DFT results

Mg₂Sn₄Te₂SSe₃ (space group Cm, No. 8) was studied in PBEsol, where its K0 equals 51 GPa.

Within PET-OMat-S (machine-learned potential), Ti2NbSi2 (space group P4/mbm) is found to have a volume of 16 Å³/atom.

Within HSE06, K₂NaH₂F (space group Cmcm, No. 63) (remark: doubtful: it includes the strain energy of another functional's geometry) is found to have an energy of mixing ΔE_mix (reference states: K₃H₂F and Na₃H₂F, both in space group I4/mmm) of 31.27 meV atom⁻¹.

Ba₂CdC₃N₆ (space group C2/m, No. 12) was studied in BLYP, where its electron band mass equals 0.92 m₀.

Ba₂Mg₂SeS₃ (space group Pmm2, No. 25) (+2% uniaxial deformation along [001], cell otherwise fixed) was studied in HSE06, where its theoretical Eg equals 3.0 eV.

Hf2Zr2O (space group P4/mmm) was studied in PBEsol (remark: without LO-TO splitting), where its highest optical phonon frequency at Γ equals 475 cm⁻¹.

Within LDA, SrAg2S2 (space group I4/mmm) is found to have a volume of 20 Å³/atom.

Within r2SCAN, SrNiZnGa (space group R3m) is found to have an E_form of -0.3 eV/atom.

Within PBEsol, Mo₂WRu₃Ni₆ (space group C2/m, No. 12) is found to have an electronic density of states near the Fermi level (within about 0.4 eV) of 0.887 states/eV per atom.

CaGe3S4 (space group Pm) (+2.4% biaxial strain in the (010) plane) was studied in r2SCAN+rVV10 (remark: doubtful: this method may have relaxed the cell to another structure than the given one; without LO-TO splitting), where its highest optical phonon frequency at Γ equals 335 cm⁻¹.

ScPdF6 (space group P-1) was studied in optB88-vdW, where its electronic density of states near the Fermi level (within about 0.2 eV) equals 0.579 states/eV per atom.

Within r2SCAN, RhPt2Zn (space group Cmmm) (-4.5% biaxial strain in the (001) plane) is found to have a volume of 14 Å³/atom.

Within PBEsol, Ta₃Rh₅ (space group Amm2, No. 38) is found to have a lowest zone-center optical phonon frequency (negative if imaginary) of 69.63 cm⁻¹, an electron-phonon interaction constant lambda of 0.781 and an electron mean free path at 300 K of 3.129 nm.

Within PBEsol, Rb₂SCl₄IBr (space group I4, No. 79) (using the K₂SCl₄IBr cell parameters) (remark: without LO-TO splitting) is found to have a highest optical phonon frequency at Γ of 338 cm⁻¹.

Within LDA, Cu₄SiGeS₄Te₂ (space group Cm, No. 8) (remark: doubtful: it includes the strain energy of another functional's geometry) is found to have an energy of mixing ΔE_mix (reference states: Cu₂GeS₂Te and Cu₂SiS₂Te, both in space group Imm2) of 1.317 meV atom⁻¹.

Within PBEsol, Ti₄AuSiN₂ (space group P6̄m2, No. 187) is found to have a theoretical Eg of 0.0 eV.